First-principles data

monoclinic BaSb (C2/m) by DFT-PBEsol -> computed band gap 0.00 eV
tetragonal ZnCd2MgS4 (P-42m) by AM05 (remark: without LO-TO splitting) -> highest zone-center phonon 340 cm-1